Relaxed structures from a DFT study of interstitial O near the interface of monoclinic HfO2(001) on amorphous SiO2

They can include metastable forms and reference structures, such as a clean host or a free molecule. Learned potentials proposed many of the starting structures, and made any amorphous part.

A periodic cell (Hf100O357Si78, charge +1, net moment 1 μB), relaxed in HSE06:
535
Lattice="11.5873 11.5557 0 -11.3424 11.5557 0 0 0 26.6217" pbc="T T T"
O -0.964 1.839 0.103
O 0.534 4.084 0.055
O 2.885 8.646 0.099
O -3.519 8.84 0.106
O 7.946 8.842 0.113
O -8.008 11.328 0.097
O 3.457 11.327 0.096
O -0.844 13.386 0.107
O 0.651 15.636 0.054
O 3.003 20.203 0.087
O 1.19 6.739 0.216
O 1.306 18.294 0.215
O -5.186 15.709 0.317
O 6.276 15.713 0.313
O -1.825 5.299 0.528
O 0.595 9.309 0.514
O -8.557 13.856 0.519
O 2.907 13.856 0.517
O -1.707 16.854 0.53
O 0.714 20.864 0.51
O -3.884 11.821 0.614
O 7.577 11.832 0.599
O -5.997 7.025 0.745
Hf -5.771 11.407 0.667
Hf 5.691 11.41 0.673
O 5.464 7.018 0.774
Hf 3.553 6.785 0.949
Hf 3.683 18.346 0.936
Hf -1.46 9.015 0.971
Hf -1.338 20.574 0.97
Hf 0.786 2.236 1.222
Hf -3.707 4.499 1.245
Hf 0.909 13.787 1.22
Hf -3.584 16.044 1.253
Hf -2.216 12.344 1.403
Hf 9.245 12.352 1.389
Hf -6.619 14.75 1.391
Hf 4.846 14.755 1.389
Hf -9.058 10.102 1.549
Hf 0.134 5.59 1.584
Hf 2.412 10.101 1.556
Hf 0.255 17.141 1.581
Hf -4.64 8.001 1.675
Hf 6.829 8 1.685
O 3.619 4.907 1.767
O -10.147 11.873 1.782
O 1.321 11.87 1.783
O -3.031 14.242 1.819
O 8.436 14.253 1.818
O 3.742 16.472 1.765
O -5.612 9.739 1.889
O 5.866 9.74 1.897
O -0.831 7.355 2.009
O -0.711 18.909 2.009
O -1.333 10.693 2.403
O 10.125 10.701 2.394
O -5.872 13.008 2.366
O 5.593 13.016 2.369
O 0.914 3.78 2.545
O -3.719 6.174 2.465
O 1.032 15.332 2.542
O -3.594 17.723 2.478
O -8.183 8.358 2.566
O 3.296 8.361 2.58
O -0.641 1.751 2.74
O -2.845 8.67 2.721
O 8.625 8.671 2.731
O -0.517 13.3 2.74
O 1.678 6.274 2.831
O -7.616 10.963 2.792
O 3.862 10.968 2.783
O -5.036 15.577 2.833
O 6.429 15.582 2.829
O 1.787 17.826 2.834
O -1.137 5.116 3.23
O -7.796 14.412 3.234
O 3.663 14.416 3.225
O -1.014 16.669 3.233
O 1.255 9.738 3.276
O -3.204 12.106 3.279
O 8.253 12.117 3.251
O 1.367 21.294 3.268
O -5.585 7.582 3.483
O 5.903 7.589 3.507
Hf 2.625 4.622 3.697
Hf -1.965 6.97 3.708
Hf -6.631 9.351 3.744
Hf -11.129 11.557 3.65
Hf 0.338 11.554 3.652
Hf -4.202 13.837 3.681
Hf 7.277 13.857 3.678
Hf 2.744 16.181 3.694
Hf -1.837 18.524 3.704
Hf 4.848 9.36 3.752
Hf -7.375 12.609 4.031
Hf 4.084 12.616 4.022
Hf 1.781 7.936 4.138
Hf -2.798 10.299 4.098
Hf 8.669 10.325 4.083
Hf 1.89 19.491 4.126
Hf -0.604 3.356 4.155
Hf -5.15 5.697 4.174
Hf -0.476 14.904 4.152
Hf -5.023 17.243 4.173
O -9.409 12.346 4.415
O 2.06 12.353 4.41
O -2.607 3.037 4.516
O 4.333 5.396 4.488
O -4.81 10.023 4.463
O 6.665 10.055 4.465
O -2.48 14.569 4.51
O 4.444 16.944 4.491
O -0.23 7.555 4.569
O -0.118 19.12 4.57
O -0.918 10.549 5.048
O 10.537 10.547 5.042
O -5.483 12.867 5.038
O 5.985 12.878 5.046
O 1.306 3.64 5.103
O -3.25 5.934 5.118
O 1.431 15.194 5.103
O -3.101 17.451 5.13
O -7.826 8.254 5.16
O 3.664 8.254 5.178
O -0.314 1.465 5.341
O 4.374 10.741 5.343
O -0.185 13.016 5.341
O 2.083 6.076 5.423
O -2.505 8.382 5.374
O -7.088 10.72 5.353
O -4.732 15.323 5.389
O 6.727 15.34 5.389
O 2.188 17.634 5.421
O -2.394 19.917 5.408
O 1.374 8.968 5.925
O -3.182 11.297 5.923
O 8.286 11.4 5.862
O -7.749 13.598 5.906
O 3.721 13.613 5.902
O 1.484 20.527 5.919
O -0.965 4.388 5.957
O -5.509 6.606 6.048
O -0.84 15.918 5.965
O 5.988 6.591 6.058
Hf 1.593 1.736 6.284
Hf -2.981 4.065 6.346
Hf -0.6 8.616 6.339
Hf -5.182 10.958 6.293
Hf 6.285 11.079 6.258
Hf 1.719 13.293 6.283
Hf -2.848 15.551 6.341
Hf -0.482 20.175 6.347
Hf 3.943 6.357 6.382
Hf 4.049 17.928 6.373
Hf -8.362 9.66 6.746
Hf -1.43 11.955 6.71
Hf 10.025 11.984 6.711
Hf -6.025 14.299 6.718
Hf 5.427 14.348 6.725
Hf 0.776 5.065 6.785
Hf -3.762 7.353 6.788
Hf 3.127 9.662 6.752
Hf 0.899 16.616 6.787
Hf -3.553 18.761 6.777
O 6.569 8.979 6.96
O -9.343 11.441 7.047
O 2.14 11.445 7.043
O 4.375 4.532 7.146
O -4.746 9.128 7.112
O -2.368 13.763 7.144
O -0.143 6.854 7.241
O 9.098 13.806 7.155
O 4.489 16.114 7.161
O -0.036 18.402 7.242
O -0.577 10.271 7.648
O -0.496 21.829 7.632
O 1.652 3.354 7.713
O -5.137 12.597 7.663
O 6.313 12.662 7.672
O 1.773 14.909 7.717
O -2.889 5.665 7.77
O 4.024 7.947 7.799
O -7.47 7.965 7.773
O 7.245 9.938 7.816
O -2.745 17.142 7.788
O -6.686 10.516 7.935
O 4.761 10.509 7.93
O 0.1 1.289 7.951
O 2.456 5.915 8.042
O -2.107 8.19 8.035
O 0.229 12.839 7.952
O -4.325 15.156 8
O 7.144 15.202 7.996
O 2.562 17.479 8.047
O -1.999 19.697 8.077
O 2.016 9.294 8.51
O -2.517 11.619 8.52
O -7.068 13.981 8.537
O 4.383 13.999 8.543
O 2.112 20.851 8.507
O -0.308 4.705 8.618
O 8.957 11.653 8.557
O -0.178 16.254 8.63
O -4.805 7.035 8.679
O 6.693 7.021 8.66
Hf -5.797 8.809 8.941
Hf -10.403 11.101 8.873
Hf 1.089 11.105 8.872
Hf -3.44 13.402 8.905
Hf 8.037 13.444 8.904
Hf 3.32 4.199 8.97
Hf 5.666 8.782 8.976
Hf 3.439 15.775 8.983
Hf -1.232 6.509 9.065
Hf -1.082 18.048 9.091
Hf -6.654 12.146 9.288
Hf 4.809 12.159 9.272
Hf 0.157 2.893 9.371
Hf -4.37 5.217 9.437
Hf -2.086 9.82 9.364
Hf 9.303 9.818 9.367
Hf 0.289 14.436 9.375
Hf -4.251 16.739 9.445
Hf 2.49 7.548 9.452
Hf 2.616 19.115 9.455
O -4.073 9.527 9.739
O -8.652 11.801 9.667
O 2.829 11.807 9.674
O -1.827 2.443 9.88
O 0.534 7.099 9.924
O -1.705 13.983 9.872
O -6.247 16.441 9.864
O 5.217 16.446 9.877
O 0.659 18.657 9.938
O 7.421 9.207 10.123
O -0.206 10.128 10.205
O -0.162 21.675 10.172
O 2.015 3.176 10.305
O -4.764 12.389 10.259
O 6.712 12.362 10.274
O 2.142 14.733 10.315
O -2.506 5.371 10.393
O -7.043 7.737 10.396
O 4.445 7.756 10.399
O -2.387 16.936 10.441
O 0.451 0.971 10.541
O -6.33 10.225 10.516
O 5.155 10.255 10.508
O -3.998 14.83 10.538
O 7.452 14.836 10.526
O 2.847 5.6 10.641
O 0.593 12.542 10.551
O 2.955 17.156 10.643
O -1.766 7.904 10.733
O -1.626 19.409 10.792
O 2.12 8.831 11.111
O -2.494 10.948 11.141
O 8.925 10.966 11.143
O -7.032 13.174 11.067
O 4.448 13.179 11.065
O 2.225 20.4 11.112
O -0.21 3.868 11.256
O -0.093 15.417 11.258
O -4.75 6.117 11.525
Hf -9.035 12.757 11.524
Hf 2.447 12.758 11.534
O -4.625 17.643 11.508
Hf -2.243 3.635 11.585
Hf 4.709 5.901 11.642
Hf -4.401 10.449 11.608
Hf 7.003 10.57 11.621
Hf -2.117 15.129 11.591
Hf 4.831 17.487 11.635
Hf 0.114 8.236 11.716
Hf 0.251 19.797 11.733
Hf -0.705 11.517 11.831
Hf 10.728 11.536 11.822
Hf -5.22 13.74 11.8
Hf 6.243 13.791 11.8
Hf -7.613 9.469 11.907
Hf 3.851 9.453 11.895
Hf 1.554 4.588 12.036
Hf 1.682 16.139 12.031
O 7.478 8.709 12.32
Hf -2.851 18.444 12.313
Hf -3.053 7.027 12.401
O -3.935 8.756 12.385
O -8.438 11.144 12.354
O 3.062 11.14 12.354
O -6.335 15.406 12.495
O 5.124 15.413 12.509
O 1.469 6.864 12.572
O 1.589 18.413 12.579
O -0.445 9.825 12.71
O -0.348 21.395 12.694
O 2.54 2.884 12.843
O -1.705 13.202 12.799
O 9.745 13.213 12.803
O 2.662 14.44 12.849
O -4.135 12.221 12.88
O 7.313 12.268 12.902
O -7.464 7.704 13.001
O 4.008 7.701 12.997
O -3.722 14.619 13.042
O 7.733 14.657 13.043
O -2.107 4.944 13.088
O -6.006 10.503 13.087
O 5.488 10.499 13.117
O -10.665 12.202 13.13
O 0.827 12.191 13.143
O -2.003 16.514 13.078
O -0.974 7.067 13.181
O -0.833 18.601 13.207
O 3.291 5.384 13.277
O 3.408 16.939 13.281
Si -7.35 14.65 13.546
Si 2.718 6.875 13.595
O -6.561 13.148 13.596
O 4.888 13.151 13.608
Si 4.108 14.66 13.56
Si 2.84 18.431 13.6
O 0.477 4.775 13.656
Si -3.096 13.25 13.653
Si 8.367 13.299 13.663
O 0.594 16.295 13.655
Si -0.873 5.579 13.945
Si -0.741 17.108 13.949
Si -6.31 11.601 14.239
O 1.61 9.813 14.267
Si 5.153 11.615 14.257
O -3.306 18.583 14.271
O 1.709 21.374 14.255
O -3.385 6.924 14.374
Si -10.643 11.285 14.453
Si 0.832 11.272 14.465
O 2.306 7.402 15.067
O -7.541 11.04 15.074
O -0.674 11.014 15.054
O 3.93 11.035 15.088
O 10.784 11.031 15.054
O -7.459 15.053 15.059
O 4 15.065 15.071
O 2.414 18.965 15.067
O -3.145 13.231 15.272
O 8.312 13.267 15.282
O -5.207 11.808 15.385
O 6.262 11.823 15.395
O -1.053 5.374 15.541
Si 1.615 8.794 15.54
O 8.957 9.136 15.53
O -0.953 16.882 15.535
Si 1.722 20.359 15.533
O -2.498 9.104 15.564
O -9.825 11.97 15.691
O 1.642 11.958 15.709
Si -3.128 19.247 15.721
Si -3.232 7.657 15.784
O 0.069 8.642 15.955
Si -1.109 9.77 16.013
O 0.177 20.21 15.952
Si -0.997 21.342 16.006
Si -4.456 12.943 16.239
Si -8.571 11.13 16.296
Si 2.898 11.121 16.311
Si 7.007 12.961 16.251
O -4.69 7.853 16.425
O 6.764 7.876 16.384
O -5.343 14.299 16.43
O 6.11 14.308 16.448
Si -6.739 15.138 16.49
Si 4.715 15.146 16.505
O -9.028 9.608 16.673
O 2.45 9.595 16.685
O 4.767 5.162 16.761
O 4.882 16.722 16.781
O -2.323 18.442 16.903
O -2.426 6.884 16.986
Si -1.202 5.839 17.08
Si -1.108 17.392 17.061
O -1.221 10.325 17.506
O 10.214 10.324 17.504
O -7.805 14.53 17.524
O 3.643 14.53 17.528
O 0.255 18.11 17.548
O 0.163 6.555 17.569
O -6.895 7.719 17.65
O 4.584 7.708 17.645
O -7.94 11.888 17.558
O 3.531 11.883 17.569
O -4.143 12.336 17.699
O 7.321 12.343 17.706
Si -5.384 8.319 17.789
Si 6.093 8.316 17.771
Si 4.205 6.15 17.921
O -5.148 9.905 17.872
O 6.332 9.9 17.874
Si 4.311 17.719 17.928
O 2.628 5.999 18.128
O 2.73 17.568 18.106
O -1.439 4.672 18.219
O -1.358 16.248 18.22
Si 3.191 13.248 18.382
Si -8.267 13.252 18.376
O 1.503 1.718 18.699
Si -4.433 11.083 18.717
Si 7.029 11.088 18.721
O 1.618 13.258 18.7
Si 1.208 6.367 18.778
Si 1.306 17.926 18.755
Si -1.4 10.584 19.075
Si 10.059 10.598 19.074
O 4.989 5.655 19.241
O -4.819 7.697 19.187
O 6.672 7.679 19.159
O 5.079 17.233 19.261
O -2.997 10.687 19.367
O 8.465 10.707 19.381
O 10.865 11.941 19.433
O -0.608 11.93 19.455
O 1.333 7.72 19.631
O 1.425 19.275 19.613
Si -0.749 4.38 19.69
O 0.658 5.183 19.727
O -7.366 13.278 19.696
O 4.092 13.286 19.701
Si -0.643 15.936 19.678
O 0.766 16.734 19.699
Si 0.388 1.472 19.852
O -0.716 9.383 19.923
O -5.511 11.388 19.875
O 5.939 11.387 19.87
Si 0.5 13.025 19.852
O -0.599 20.955 19.924
O -0.439 2.837 20.005
Si 6.15 6.429 20.041
O -0.333 14.391 19.975
Si -5.333 6.437 20.056
O -4.096 5.451 20.318
O -3.956 17.006 20.32
Si 0.729 8.918 20.499
O -9.644 10.117 20.454
O 1.815 10.13 20.458
Si 0.843 20.475 20.494
Si -6.521 12.339 20.691
Si 4.937 12.342 20.692
O -1.678 4.868 20.923
O -1.546 16.417 20.932
O -10.157 12.548 21.199
O 1.301 12.561 21.205
Si -3.145 5.012 21.546
O -6.003 6.829 21.487
O 5.466 6.827 21.465
O -5.51 13.273 21.519
O 5.954 13.271 21.518
Si -9.266 11.23 21.583
Si 2.192 11.242 21.588
O -7.662 11.54 21.555
O 3.796 11.548 21.56
Si -3.014 16.568 21.555
O -6.114 15.757 21.985
O 5.35 15.755 21.989
O 0.669 20.031 22.046
O 0.555 8.477 22.052
O -3.593 15.15 22.148
O 7.871 15.147 22.141
Si -5.094 14.56 22.373
Si 6.371 14.558 22.373
Si 5.037 5.709 22.555
Si 5.156 17.259 22.566
O -3.176 6.186 22.685
O -3.044 17.747 22.688
O -9.749 10.6 23.019
O 1.711 10.61 23.024
O 3.547 5.833 23.103
O 3.662 17.379 23.103
Si 0.752 9.329 23.41
Si 0.87 20.881 23.404
O -5.341 17.405 23.844
O -5.468 5.841 23.857
O -5.282 14.036 23.903
O 6.183 14.035 23.904
Si -4.071 6.604 23.986
O -0.685 9.8 23.958
Si -3.944 18.165 23.985
O -0.564 21.362 23.951
O -4.34 8.167 24.251
O 7.128 8.171 24.255
O -1.199 12.246 24.334
O 10.267 12.252 24.333
O -0.212 2.98 24.417
O 1.714 4.687 24.366
O -0.104 14.533 24.419
O 1.828 16.229 24.362
O -3.178 10.41 24.495
O 8.285 10.414 24.499
Si 3.225 5.18 24.557
O 1.346 8.409 24.599
O -7.81 12.99 24.592
O 3.656 12.986 24.591
Si 3.337 16.726 24.555
O 1.457 19.957 24.594
O -0.753 5.492 24.761
Si -1.651 10.758 24.802
Si 9.813 10.763 24.799
O -0.634 17.047 24.763
Si -6.534 13.99 24.899
Si 4.931 13.988 24.899
O -7.201 15.448 24.933
O 4.259 15.443 24.934
Si 0.339 4.356 25.066
Si 0.453 15.907 25.065
Si -0.361 1.61 25.207
Si -0.244 13.161 25.21
O -3.316 6.025 25.303
Si -4.183 9.41 25.29
Si 7.282 9.414 25.296
O -3.197 17.582 25.304
O 3.46 6.22 25.712
O -5.513 10.194 25.713
O 5.95 10.192 25.722
O -10.206 12.632 25.686
O 1.258 12.634 25.686
O 3.568 17.771 25.706
Si -1.777 6.207 25.775
Si -1.659 17.763 25.778
O -1.316 7.711 26.015
Si -8.57 12.654 25.985
Si 2.895 12.653 25.984
O -1.198 19.267 26.016
Si 1.388 8.218 26.195
Si 1.506 19.77 26.19
O -1.489 10.759 26.421
O 9.976 10.762 26.418
O -6.133 13.386 26.371
O 5.33 13.387 26.372
